First-principles data

[r2SCAN+D4] Br3NbTe [P2/c]: volume = 30.6 Å³ per atom
[r²SCAN] B3BeRu2Y2 [Pc]: density = 6.79 g/cm³, cohesive energy = 5.95 eV/atom, states at Fermi level = 0.62 per eV per atom
[r2SCAN+rVV10] O6Rh2SbTl [R-3]: bulk modulus = 71 GPa
[r²SCAN] Zr3Ta2BeSi3 [P63/mcm], no spin: volume = 16.5 Å³ per atom
[r2SCAN+rVV10] PdAu2Cl4 [P-1]: formation energy = -0.47 eV per atom
[r²SCAN] As2EuIrRu [I-4m2]: largest atomic moment = 6.88 μB, magnetisation = 0.85 T, size of the spin polarisation at Fermi level = 20 %, lead of parallel spins over the best other order = 5.1 meV per magnetic atom
[PBE] Ba4Bi2O [I4mm]: net magnetic moment = 0.00 μB per atom
[r2SCAN, of the electrons alone] Bi3IO4 [P4/mmm]: refractive index = 2.578, birefringence = 0.182